* gas-phase reaction Fe(CO)4(PH3) → Fe(CO)3(PH3) + CO: a collision-limit estimate on r2SCAN-D4//PBE0-D3(BJ) (remark: not checked against measurements; a ground state's spin is unsure) common logarithm of an upper bound on the high-pressure-limit rate constant in s⁻¹ at 200 °C -0.4, common logarithm of an upper bound on the high-pressure-limit rate constant in s⁻¹ at 300 °C 3.1, common logarithm of an upper bound on the high-pressure-limit rate constant in s⁻¹ at 400 °C 5.6